Calculations on Ti2GeSi3 [C2221] with DFT-r2SCAN yield a formation energy per atom of -0.47 eV atom⁻¹.
With DFT-r2SCAN, we obtain for BiPt2Te3 [P-3m1, trigonal] a formation energy per atom of -0.40 eV atom⁻¹.
Calculations on La5Ge2Bi2 [Cmce, orthorhombic] with r2SCAN+rVV10 yield a formation energy per atom of -1.07 eV atom⁻¹.
With DFT-r2SCAN, we obtain for V2OsC [P6_3/mmc, hexagonal] a formation energy per atom of -0.47 eV atom⁻¹.